cubic mercury scandium selenide HgSc₂Se₄ [Fd3̄m, No. 227] by r2SCAN -> bulk elastic modulus 63 GPa
tetragonal SrCaHgGe [P4/nmm], (201) surface by r2SCAN -> surface energy per unit area 0.67 J m-2
cubic TiPt<sub>6</sub>Sn [Fm-3m] by r2SCAN -> logarithmic moment ω<sub>log</sub> of the Eliashberg spectral function at the r2SCAN level 8.5 meV, λ × mean-squared phonon energy 22 meV²
monoclinic LiFe<sub>2</sub>CrV<sub>2</sub>O<sub>8</sub> [Cm] by r2SCAN+U -> highest magnetic moment on any atom 3.90 μ_B, magnetization 0.00 T, min(E<sub>non</sub>-FM) − E<sub>FM</sub> -130 meV per magnetic atom
LaBi2Te4I [R3m] by HSE06 -> calculated electronic band gap 1.36 eV
monoclinic MgZr<sub>6</sub>Al<sub>3</sub>C<sub>8</sub> [Pm] by r2SCAN -> average volume per atom 12.5 Å^3/atom
orthorhombic CdSnO<sub>3</sub>, (100) surface by r2SCAN -> surface energy per unit area 1.36 J m-2
monoclinic AgAuSiSe<sub>3</sub> [Cc] by r2SCAN+rVV10 -> bulk elastic modulus 39 GPa